DFT results

## Li₂YSbTe₂Se₂ (P2/m, no. 10)
PET-OMAD-S (machine-learned potential) results
atomic volume: 25.2 Å3/atom

## CdAg₂SnTe₄ (I4̄2m, no. 121)
r2SCAN+rVV10 results
formation enthalpy: -0.22 eV per atom